When a Sr-on-La substitution (Sr_{La}) in pyrochlore lanthanum stannate (1 out of 8) is calculated with optB88-vdW (remark: doubtful: the moment doesn't fit the electron count, so bands are partly filled on this k-mesh), the net spin magnetization integrated over the cell is 0.735 Bohr magnetons and the max. atomic spin moment m_s is 0.085 Bohr magnetons. We ran r2SCAN meta-GGA on a Br-on-O substitution (Br_{O}) (site 1 of 4) in barium orthotitanate (P2_1/c) (1 out of 16) and found that its net spin magnetization integrated over the cell is 1 Bohr magnetons and its max. atomic spin moment m_s is 0.410 Bohr magnetons. When a neutral Cd vacancy (6-fold site) in CdZnSiO4 (Cm) (28-atom cell) is calculated with r2SCAN meta-GGA (remark: doubtful), the net spin magnetization integrated over the cell is 2 Bohr magnetons. When a neutral Gd monovacancy (V_{Gd}) (6-fold site) in GdCo3Ga2 (P6/mmm) (supercell of 36 atoms) is calculated with DFT (PBEsol) (remark: doubtful), the net spin magnetization integrated over the cell is 43.36 Bohr magnetons. When an O-on-F substitution (O_{F}) (next to 8 F, 1 La, 1 Na and 2 Sr) in NaSrLaF6 (P3) (16.7% O doping) is calculated with PBEsol+D3, the net spin magnetization integrated over the cell is 1 Bohr magnetons and the max. atomic spin moment m_s is 0.927 Bohr magnetons. When a neutral Zn monovacancy (V_{Zn}) (site 1 of 3) in CdZnS2 (P3m1) (supercell of 36 atoms) is calculated with DFT-LDA (remark: doubtful: the moment doesn't fit the electron count, so bands are partly filled on this k-mesh), the net spin magnetization integrated over the cell is 0.826 Bohr magnetons and the max. atomic spin moment m_s is 0.085 Bohr magnetons. We ran r2SCAN meta-GGA on a Ge-on-Ga substitution (Ge_{Ga}) in CsGaS3 (P2_1/c) (1 out of 8) and found that its net spin magnetization integrated over the cell is 1 Bohr magnetons and its max. atomic spin moment m_s is 0.189 Bohr magnetons. We ran HLE17 on an Au-on-Ti substitution (Au_{Ti}) in anatase (titania) (1 out of 10) and found that its net spin magnetization integrated over the cell is 1 Bohr magnetons and its max. atomic spin moment m_s is 0.342 Bohr magnetons. When a Sn-on-Ga substitution (Sn_{Ga}) in LiAgGa2S4 (I-42m) (1 out of 8) is calculated with MVS (remark: doubtful), the net spin magnetization integrated over the cell is 0.099 Bohr magnetons and the max. atomic spin moment m_s is 0.018 Bohr magnetons. When a Cu-on-Mn substitution (Cu_{Mn}) in cesium tetrachloromanganate(II) (C2/m) (1 out of 4) is calculated with DFT (PBEsol), the net spin magnetization integrated over the cell is 4 Bohr magnetons and the max. atomic spin moment m_s is 4.324 Bohr magnetons. We ran DFT-LDA on an Au-on-Hg substitution (Au_{Hg}) in AgHg2AlTe4 (I-42m) (1 out of 8) (remark: doubtful) and found that its net spin magnetization integrated over the cell is 0.019 Bohr magnetons and its max. atomic spin moment m_s is 0.003 Bohr magnetons. When a Se-on-Al substitution (Se_{Al}) in rock-salt aluminum nitride (1 out of 27) is calculated with revTPSS, the net spin magnetization integrated over the cell is 0.996 Bohr magnetons and the max. atomic spin moment m_s is 0.387 Bohr magnetons. We ran optB88-vdW on a neutral Si vacancy in Ge3SiC4 (P-6m2) (32-atom cell) and found that its net spin magnetization integrated over the cell is 0.002 Bohr magnetons and its max. atomic spin moment m_s is 0.000 Bohr magnetons. When a Re-on-Ga substitution (Re_{Ga}) (6-fold site) in Ga2GeO5 (Pnnm) (1 out of 8) is calculated with TM (remark: doubtful: the moment doesn't fit the electron count, so bands are partly filled on this k-mesh), the net spin magnetization integrated over the cell is 2.329 Bohr magnetons and the max. atomic spin moment m_s is 1.840 Bohr magnetons. When a Mn-on-Fe substitution (Mn_{Fe}) in FeSO4F (C2/c) (1 out of 4) is calculated with MGGAC (remark: not the ground state), the net spin magnetization integrated over the cell is 19 Bohr magnetons and the max. atomic spin moment m_s is 4.318 Bohr magnetons. When a Pt-on-Zn substitution (Pt_{Zn}) in ilmenite-type zinc metagermanate (1 out of 8) is calculated with DFT-LDA, the net spin magnetization integrated over the cell is 2 Bohr magnetons and the max. atomic spin moment m_s is 1.265 Bohr magnetons. We ran DFT-LDA on an Ag-on-Pb substitution (Ag_{Pb}) (7-fold site) in Pb3Zr2TiO9 (Cm) (1 out of 9) and found that its net spin magnetization integrated over the cell is 1 Bohr magnetons and its max. atomic spin moment m_s is 0.283 Bohr magnetons. We ran DFT (PBEsol) on a H-on-O substitution (H_{O}) in fluorite uranium(IV) oxide (1 out of 16) and found that its net spin magnetization integrated over the cell is 17 Bohr magnetons and its max. atomic spin moment m_s is 1.688 Bohr magnetons. We ran WC on As substituting for O in Ba2ZrSnO6 (Fm-3m) (1 in 24) and found that its net spin magnetization integrated over the cell is 1 Bohr magnetons and its max. atomic spin moment m_s is 0.505 Bohr magnetons. When a neutral Cd monovacancy (V_{Cd}) (site 1 of 2) in Cd2Zn5S7 (R3m) (supercell of 42 atoms) is calculated with r2SCAN meta-GGA (remark: doubtful: the moment doesn't fit the electron count, so bands are partly filled on this k-mesh), the net spin magnetization integrated over the cell is 0.750 Bohr magnetons and the max. atomic spin moment m_s is 0.111 Bohr magnetons. We ran PBEsol+D3 on a neutral As monovacancy (V_{As}) in B3 aluminum arsenide (supercell of 54 atoms) (remark: doubtful: the moment doesn't fit the electron count, so bands are partly filled on this k-mesh) and found that its net spin magnetization integrated over the cell is 0.750 Bohr magnetons and its max. atomic spin moment m_s is 0.120 Bohr magnetons. We ran DFT-LDA on a neutral Na monovacancy (V_{Na}) in NaAgF4 (I4/mcm) (supercell of 24 atoms) (remark: doubtful: the moment doesn't fit the electron count, so bands are partly filled on this k-mesh) and found that its net spin magnetization integrated over the cell is 0.776 Bohr magnetons and its max. atomic spin moment m_s is 0.076 Bohr magnetons. We ran r2SCAN+D3(BJ)-ATM on Ga substituting for Si in gamma-Y2Si2O7 (P21/c) (1 in 8) and found that its net spin magnetization integrated over the cell is 1 Bohr magnetons and its max. atomic spin moment m_s is 0.654 Bohr magnetons. When a Sn-on-Cr substitution (Sn_{Cr}) in L12 CrPt3 (Pm-3m) (1 out of 8) is calculated with HSEsol (remark: doubtful), the net spin magnetization integrated over the cell is 23.26 Bohr magnetons. We ran r2SCAN meta-GGA on a Ta-on-Hg substitution (Ta_{Hg}) in zinc-blende mercuric selenide (1 out of 16) (remark: doubtful: the moment doesn't fit the electron count, so bands are partly filled on this k-mesh) and found that its net spin magnetization integrated over the cell is 1.25 Bohr magnetons and its max. atomic spin moment m_s is 0.537 Bohr magnetons. When a P-on-S substitution (P_{S}) (site 3 of 3) in MgLa3AlS7 (P6_3) (1 out of 14) is calculated with r2SCAN meta-GGA, the net spin magnetization integrated over the cell is 1 Bohr magnetons and the max. atomic spin moment m_s is 0.419 Bohr magnetons. When a neutral In monovacancy (V_{In}) (site 3 of 3) in Sc5In3N8 (Pmmm) (supercell of 32 atoms) is calculated with r2SCAN meta-GGA (remark: doubtful: the moment doesn't fit the electron count, so bands are partly filled on this k-mesh), the net spin magnetization integrated over the cell is 2.841 Bohr magnetons and the max. atomic spin moment m_s is 0.387 Bohr magnetons. We ran MS-PBEl on a neutral Sn monovacancy (V_{Sn}) in Mg2HfSnO6 (R3) (supercell of 40 atoms) and found that its net spin magnetization integrated over the cell is 4 Bohr magnetons and its max. atomic spin moment m_s is 0.634 Bohr magnetons. When a Ga-on-Li substitution (Ga_{Li}) in ferroelectric LN (R3c) (1 out of 8) is calculated with DFT (PBEsol) (remark: doubtful: the moment doesn't fit the electron count, so bands are partly filled on this k-mesh), the net spin magnetization integrated over the cell is 0.678 Bohr magnetons and the max. atomic spin moment m_s is 0.076 Bohr magnetons. When a neutral In-on-Bi antisite (In_{Bi}) in InBiO4 (P2/c) (supercell of 24 atoms) is calculated with PBEsol+D3, the net spin magnetization integrated over the cell is 2.001 Bohr magnetons and the max. atomic spin moment m_s is 0.631 Bohr magnetons. When a H-on-O substitution (H_{O}) in Sr4IrO6 (R-3c) (1 out of 24) is calculated with DFT-LDA, the net spin magnetization integrated over the cell is 3 Bohr magnetons and the max. atomic spin moment m_s is 0.506 Bohr magnetons. When a Ge-on-P substitution (Ge_{P}) in rhabdophane-type lanthanum orthophosphate (1 out of 6) is calculated with r2SCAN+D3(BJ), the net spin magnetization integrated over the cell is 1 Bohr magnetons and the max. atomic spin moment m_s is 0.121 Bohr magnetons.